First-principles data

Compound  Space group  System  Theory  Remark  Specific surface energy [J/m^2]
Fe4ZnGa  C2/m  (100) surface, 3.5 Å film  HISS  doubtful: it includes the strain energy of another functional's geometry  1.89
CdS3Zn2  Imm2  (100) surface, 7.7-Å-thick slab  r2SCAN meta-GGA  -  0.49
V3WRu2  Cmmm  (010) surface, 19.1 Å film  DFT-LDA  doubtful: it includes the strain energy of another functional's geometry  3.34
Ti4Rh5Al  P4/mmm  (110) surface, 6.2 Å film  PET-OMAD-S (machine-learned potential)  -  2.02
Al5Co2Rh2Ru  Cm  (010) surface, 8.2-Å-thick slab  r2SCAN+rVV10  doubtful: it includes the strain energy of another functional's geometry  2.69
TiVZn4  P4/mmm  (110) surface, 7.7-Å-thick slab  MACE-MPA-0 (machine-learned potential)  -  1.31
Ta5W  P4/mmm  (110) surface, 9.2-Å-thick slab  PET-OMat-S (machine-learned potential)  -  2.35
Pb4S2SeTe  C2/m  (100) surface, 21.1-Å-thick slab  r2SCAN meta-GGA  -  0.42
RuWO5  Pmma  (100) surface, 5.8 Å film  rev-vdW-DF2  doubtful: it includes the strain energy of another functional's geometry  1.09
Hf3Pt2Sc  Pmc21  (110) surface, 7.9-Å-thick slab  GGA-PBEsol  -  2.13
BaAgGa3  I4mm  (100) surface, 9.0 Å film  HSE06 hybrid DFT  doubtful: it includes the strain energy of another functional's geometry  0.70
IrRh3  Pmmm  (110) surface, 6.6-Å-thick slab  r2SCAN+SOC  -  2.31
O5PbTi2  Pmmn  (100) surface, 5.6-Å-thick slab  r2SCAN meta-GGA  -  0.86
Mg2Zn2Se3Te  Cm  (010) surface, 6.3 Å film  GGA-PBEsol  -  0.44
Au2MgSc2  P4/mbm  (100) surface, 15.3-Å-thick slab  GGA-PBEsol  -  1.54
AuIn2La3Mg3  P-62m  (10-10) surface, 19.9-Å-thick slab  HSE03  doubtful: it includes the strain energy of another functional's geometry  1.05
BiInMgSn  P4mm  (110) surface, 7.3-Å-thick slab  PET-MAD-S 1.6 (machine-learned potential)  -  0.38
Cu4Ni3  C2/m  (001) surface, 15.6-Å-thick slab  GGA-PBEsol  -  2.24
ordered GaP0.6As0.4  Cm  (010) surface, 7.8-Å-thick slab  BEEF-vdW  doubtful: it includes the strain energy of another functional's geometry  0.70
In5Pt  P21/m  (100) surface, 4.2-Å-thick slab  HSE06 hybrid DFT  doubtful: it includes the strain energy of another functional's geometry  0.65
Pt2ScSrZn  I-4m2  (100) surface, 10.4-Å-thick slab  OFR2  doubtful: it includes the strain energy of another functional's geometry  1.13
Cu3Ni3Ti2  R32  (10-10) surface, 3.9-Å-thick slab  HISS  doubtful: it includes the strain energy of another functional's geometry  2.07
MgAgBi  F-43m  (110) surface, 7.0 Å film  r2SCAN meta-GGA  -  0.57
Mo3V3W2  Immm  (100) surface, 7.7-Å-thick slab  vdW-DF3-opt2  doubtful: it includes the strain energy of another functional's geometry  3.64
Ti2VSn  P4/mmm  (110) surface, 11.7 Å film  PET-OMat-S (machine-learned potential)  -  1.47
Au2GaLa2  P4/mbm  (100) surface, 15.7-Å-thick slab  GGA-PBEsol  -  1.13
CoNi2  I41/amd  (001) surface, 20.7-Å-thick slab  BEEF-vdW  doubtful: it includes the strain energy of another functional's geometry  2.38
Ni5Ti3  P4/mmm  (110) surface, 10.8-Å-thick slab  GGA-PBEsol  -  2.06
Ag2Ba3Sn2  C2/m  (010) surface, 4.9-Å-thick slab  r2SCAN meta-GGA  -  0.61
Ag2Mg2Sn2Sr  R-3m  (10-10) surface, 6.8-Å-thick slab  SCAN+rVV10  doubtful: it includes the strain energy of another functional's geometry  1.11
CaIn7Pd2  I4/mmm  (100) surface, 9.2-Å-thick slab  HSE06 hybrid DFT  doubtful: it includes the strain energy of another functional's geometry  0.77
iron(II) tantalate (FeTa2O6)  C2/m  (010) surface, 7.5-Å-thick slab  GGA-PBEsol  -  0.87